Computed values

Calculations on Hg_{Na} (7-fold site) in cryolite-type sodium hexafluorovanadate(III) (Hg doping level: 16.7%) with WC yield a net spin moment of the cell of 3 μB and a largest spin moment on one atom of 1.155 μB. Calculations on rock-salt strontium polonide with DFT (r2SCAN) yield a bulk modulus of 31 GPa. Calculations on Bi3In4Au3 [P3m1] with DFT (PBEsol) yield a formation energy of 0.0 eV per atom. Calculations on Al_{Pb} (site 1 of 5) in Sn2Pb5S5Se2 [Cm] (1-in-15 replacement) with hybrid DFT (HSE06) yield a calculated widest gap near the Fermi level of 0.688 eV and a calculated gap between filled and empty levels of 0.000 eV. Calculations on Fe2CoSe4 [C2/m] with hybrid DFT (HSE06) yield a net magnetic moment of 1.0 μB per atom. With hybrid DFT (HSE06), we obtain for Ga3In4Sb7 [Cm] a calculated gap between filled and empty levels of 0.091 eV. With hybrid DFT (HSE06), we obtain for V_{Zn}^× (site 2 of 4) in Zn8CuHf3 [Cm] (36-atom host supercell, chemical potentials taken from the elemental phases) (remark: doubtful: it includes the strain energy of another functional's geometry) a formation energy of 1.7 eV. Calculations on a (100) slab of SnLa4Se3 [I4/mmm] (film 9.2 angstroms in thickness) with HISS yield a calculated band gap of 0.0 eV. Calculations on KLi2LuSb2 [P-3m1] with DFT (PBEsol) yield a volume of 26 Å³ per atom. With hybrid DFT (HSE06), we obtain for a (100) slab of Ni3V [Pmmn] (film 4.0 angstroms in thickness) a calculated band gap of 0.0 eV. Calculations on the (100) surface of MgHg2Se3 [Imm2] (6.5 Å film) with hybrid DFT (HSE06) yield a calculated band gap of 2.1 eV. Calculations on Te_{Se} in Zn3BeSe4 [P-43m] (1-in-16 replacement) with DFT (r2SCAN) yield a substitution energy of 0.8 eV. With DFT (r2SCAN), we obtain for ruthenium dioxide [C2/m] a lattice constant a of 13.93 Å, a lattice constant b of 3.094 Å and a lattice constant c of 4.647 Å. Calculations on a sheet of AgTa2F12 [P-1] (thickness 1 layer) with HSE12s yield a calculated band gap of 0.0 eV. With DFT (PBEsol), we obtain for V_{P}^× in Pt5ScP [P4/mmm] (28 atoms per supercell) a density of states within about 0.4 eV of the Fermi level of 0.484 states/eV per atom. With DFT (PBEsol), we obtain for S substituting for O (site 4 of 4) in Ba2V5O9 [P4/mmm] (1 in 18) a substitution energy of 4.5 eV. With DFT (r2SCAN), we obtain for the (110) surface of Sc4TiN5 [I4/mmm] (4.4 Å film) a work function of 2.0 eV. With PBEsol+D3(BJ), we obtain for Cu_{Mg} in AlB2-type magnesium diboride [P6/mmm] (Cu doping level: 12.5%) a density of states within about 0.4 eV of the Fermi level of 0.222 states/eV per atom. With r2SCAN+D4, we obtain for the (100) surface of MgCd2SSe2 [Cmc21] (6.3 Å film) a calculated smallest direct gap of 2.692 eV. With HSE12s, we obtain for Ag2Ni2CoRh [P1] (remark: doubtful: it includes the strain energy of another functional's geometry) an energy of mixing from RhCo3Ag2 and RhNi3Ag2 in the Cm structure of 16.27 meV/atom. Calculations on a sheet of PbCa2I6 [P-31m] (3-layer) with r2SCAN+D3(BJ) yield a calculated smallest direct gap of 3.776 eV. Calculations on Cu3Pt12W [P4/mmm] with TM (remark: doubtful: it includes the strain energy of another functional's geometry) yield a formation energy of -0.2 eV per atom. Calculations on Cl_{O} (2-fold site) in HfMnAs2O8 [I-4m2] (1-in-24 replacement) with hybrid DFT (HSE06) (remark: not the ground state) yield a lattice constant c of 6.174 Å, a mean distance from the doped site to its nearest neighbour of 2.391 Å and a change in volume per atom of 3.730 %. With DFT (PBEsol), we obtain for a (100) slab of SnCo2Zr2 [P4/mbm] (film 14.2 angstroms in thickness) a density of states within about 0.2 eV of the Fermi level of 0.780 states/eV per atom.